With LDA (VWN), we obtain for orthorhombic VNbSi2 (Cmmm, No. 65) a computed bandgap of 0.00 eV.
With HSE06, we obtain for monoclinic Cr3Nb2Zr3N8 (Pm, No. 6) a computed bandgap of 0.00 eV.